First-principles data

crystal; symmetry; case; theory; remark; result
Pb2ZrHfO6; Pmm2, No. 25; biaxially strained by +2% in the (001) plane; rSCAN; doubtful; hole mass (harmonic mean over directions) 0.649 m_e
BaHfSi3O9; P-6c2, No. 188; ε_biax = +1.6% in the (0001) plane, all other strains zero; mBJ; doubtful; hole mass (harmonic mean over directions) 3.687 m_e
ScInO3; R3c; -; RPBE; -; hole mass (harmonic mean over directions) 1.740 m_e
Sc2TaBiO8; I-4, No. 82; -; GGA-PBEsol; -; hole mass (harmonic mean over directions) 1.776 m_e
AlGaO3; R-3; -; LDA; -; hole mass (harmonic mean over directions) 1.610 m_e
Ge2ZrSiO6; Pmm2; on the lattice of Ge2ZrTiO6; r²SCAN; -; hole mass (harmonic mean over directions) 0.703 m_e
potassium germanium iodide; R3m, No. 160; -; r²SCAN; -; hole mass (harmonic mean over directions) 0.191 m_e
ZrPtS2Se2; -; freestanding sheet, uniaxial strain εxx = +4.5%, x ∥ shortest lattice vector; GGA-PBEsol; -; "hole mass (harmonic mean over directions) 0.588 m_e; energy relative to the unstrained cell 16.80 meV/atom; uniaxial stress, positive in tension 3.286 N/m"
W2Mo2SSe7; Pm; +4.5% biaxial strain in the (001) plane; PBE+D3(BJ); -; "hole mass (harmonic mean over directions) 0.677 m_e; energy relative to the unstrained cell 51.74 meV/atom; mean in-plane stress, positive in tension 8.997 GPa"
KThCuS3; Cmcm, No. 63; -; r2SCAN+D4+SOC; doubtful; hole mass (harmonic mean over directions) 1.135 m_e
BaAg2HfTe4; Cmm2, No. 35; P = 4 GPa; GGA-PBE; doubtful; hole mass (harmonic mean over directions) 0.436 m_e
Li2Nb2O3S3; R3, No. 146; -; GGA-PBEsol; -; hole mass (harmonic mean over directions) 0.529 m_e